Simulation summary

formula, space group, case, functional, "average C–Si bond length (3 bonds of the defect C, 64-site supercell, single k-point) [Å]", "average S–Si bond length (3 bonds of the defect S, 64-site supercell, single k-point) [Å]", total spin moment m_spin [μ_B]
diamond cubic Si, Fd-3m, "C on Si's site next to S on Si's site, charge 0, C3v symmetry", r2SCAN meta-GGA, 1.872, 2.315, 0